DFT results

NaSbTeSe (space group R3m) by r²SCAN+rVV10 shifted to the HSE06 gap → refractive index at long wavelengths 3.66, electronic permittivity 13.4, refractive index at 589 nm 4.73, birefringence at long wavelengths 0.494, birefringence at 589 nm 1.360, onset of direct absorption at 1 per μm 1.68 eV
Pb2IrF8 (space group C2/m) by r²SCAN shifted to the HSE06 gap → refractive index at long wavelengths 1.75, electronic permittivity 3.06, refractive index at 589 nm 1.71, birefringence at long wavelengths 0.068, birefringence at 589 nm 0.094, onset of direct absorption at 1 per μm 1.99 eV
UFr₂O₂S₂ (space group C2/m) by r²SCAN+rVV10 shifted to the HSE06 gap → refractive index at long wavelengths 2.07, electronic permittivity 4.30, refractive index at 589 nm 2.21, birefringence at long wavelengths 0.261, birefringence at 589 nm 0.444, onset of direct absorption at 1 per μm 2.76 eV
Tl₃OBr (space group P6₃/mmc) by r²SCAN+rVV10 shifted to the HSE06 gap → refractive index at long wavelengths 2.67, electronic permittivity 7.15, refractive index at 589 nm 3.08, birefringence at long wavelengths 0.208, birefringence at 589 nm 0.323, onset of direct absorption at 1 per μm 1.86 eV
Ti₂AlKO₆ (space group C2/c) by r²SCAN shifted to the HSE06 gap → refractive index at long wavelengths 1.81, electronic permittivity 3.28, refractive index at 589 nm 1.85, birefringence at long wavelengths 0.058, birefringence at 589 nm 0.064, Abbe number 30
YCsGeCl₆ (space group P312) by r²SCAN+rVV10 shifted to the HSE06 gap → refractive index at long wavelengths 1.76, electronic permittivity 3.09, refractive index at 589 nm 1.80, birefringence at long wavelengths 0.031, birefringence at 589 nm 0.038, Abbe number 24
Li4Lu2O5 (space group Cmmm) by r²SCAN shifted to the HSE06 gap → refractive index at long wavelengths 1.79, electronic permittivity 3.21, refractive index at 589 nm 1.82, birefringence at long wavelengths 0.006, birefringence at 589 nm 0.008, Abbe number 42
U₃CeRb₂O₁₂ (space group R3̄m) by r²SCAN shifted to the HSE06 gap+SOC → refractive index at long wavelengths 1.96, electronic permittivity 3.84, refractive index at 589 nm 2.03, birefringence at long wavelengths 0.027, birefringence at 589 nm 0.025, Abbe number 16
SrNi₃C₄O₁₂ (space group R32) by r²SCAN+U shifted to the HSE06 gap → refractive index at long wavelengths 1.75, electronic permittivity 3.07, refractive index at 589 nm 1.77, birefringence at long wavelengths 0.191, birefringence at 589 nm 0.203, Abbe number 48
W₂CrCuO₈ (space group C2/c) by r²SCAN+U shifted to the HSE06 gap → refractive index at long wavelengths 2.76, electronic permittivity 7.61, refractive index at 589 nm 3.53, birefringence at long wavelengths 0.296, birefringence at 589 nm 0.824, onset of direct absorption at 1 per μm 1.76 eV
C12H13N3 (space group P-1) by r²SCAN+rVV10 shifted to the HSE06 gap → refractive index at long wavelengths 1.84, electronic permittivity 3.37, refractive index at 589 nm 1.93, birefringence at long wavelengths 0.520, birefringence at 589 nm 0.687, onset of direct absorption at 1 per μm 3.46 eV
VSrLi₃N₃ (space group R3̄) by r²SCAN shifted to the HSE06 gap → refractive index at long wavelengths 2.31, electronic permittivity 5.34, refractive index at 589 nm 2.44, birefringence at long wavelengths 0.096, birefringence at 589 nm 0.070, Abbe number 14
GaBiCa₂O₆ (space group P2₁/c) by r²SCAN shifted to the HSE06 gap → refractive index at long wavelengths 2.14, electronic permittivity 4.58, refractive index at 589 nm 2.26, birefringence at long wavelengths 0.009, birefringence at 589 nm 0.012, Abbe number 9.8
GdCu2O4 (space group C2/c) by r²SCAN shifted to the HSE06 gap → refractive index at long wavelengths 2.62, electronic permittivity 6.89, refractive index at 589 nm 3.73, birefringence at long wavelengths 0.622, birefringence at 589 nm 1.059, onset of direct absorption at 1 per μm 1.88 eV
Ca(VO)₂(PO₄)₂·4H₂O (space group P1) by r²SCAN+U shifted to the HSE06 gap → refractive index at long wavelengths 1.71, electronic permittivity 2.91, refractive index at 589 nm 1.73, birefringence at long wavelengths 0.137, birefringence at 589 nm 0.143, Abbe number 48
Rb2Li3F5 (space group Ibam) by r²SCAN shifted to the HSE06 gap → refractive index at long wavelengths 1.36, electronic permittivity 1.85, refractive index at 589 nm 1.36, birefringence at long wavelengths 0.004, birefringence at 589 nm 0.004, Abbe number 97
C18H16CoN14O2 (space group P-1) by r²SCAN+rVV10 shifted to the HSE06 gap → refractive index at long wavelengths 1.73, electronic permittivity 3.00, refractive index at 589 nm 1.76, birefringence at long wavelengths 0.324, birefringence at 589 nm 0.344, Abbe number 39
Er₄Ba₃O₉ (space group R32) by r²SCAN shifted to the HSE06 gap → refractive index at long wavelengths 1.93, electronic permittivity 3.74, refractive index at 589 nm 1.97, birefringence at long wavelengths 0.029, birefringence at 589 nm 0.034, Abbe number 37
CuMo3O10·H2O (space group Pnma) by r²SCAN shifted to the HSE06 gap → refractive index at long wavelengths 2.08, electronic permittivity 4.31, refractive index at 589 nm 2.14, birefringence at long wavelengths 0.081, birefringence at 589 nm 0.083, Abbe number 24
MnAl₂Sb₂P₆O₂₄ (space group R3̄) by r²SCAN+U shifted to the HSE06 gap → refractive index at long wavelengths 1.64, electronic permittivity 2.70, refractive index at 589 nm 1.66, birefringence at long wavelengths 0.006, birefringence at 589 nm 0.006, Abbe number 61
TlK₂F₃ (space group C2/m) by r²SCAN shifted to the HSE06 gap → refractive index at long wavelengths 1.64, electronic permittivity 2.69, refractive index at 589 nm 1.67, birefringence at long wavelengths 0.019, birefringence at 589 nm 0.025, Abbe number 30
C₁₀H₁₃NOS (space group P1̄) by r²SCAN+rVV10 shifted to the HSE06 gap → refractive index at long wavelengths 1.80, electronic permittivity 3.23, refractive index at 589 nm 1.86, birefringence at long wavelengths 0.466, birefringence at 589 nm 0.564, Abbe number 16
Sc₃NaCs₂F₁₂ (space group R3̄m) by r²SCAN shifted to the HSE06 gap → refractive index at long wavelengths 1.44, electronic permittivity 2.08, refractive index at 589 nm 1.45, birefringence at long wavelengths 0.039, birefringence at 589 nm 0.042, Abbe number 81
EuBr₂·6H₂O (space group P321) by r²SCAN+rVV10 shifted to the HSE06 gap → refractive index at long wavelengths 1.58, electronic permittivity 2.50, refractive index at 589 nm 1.60, birefringence at long wavelengths 0.049, birefringence at 589 nm 0.050, onset of direct absorption at 1 per μm 4.32 eV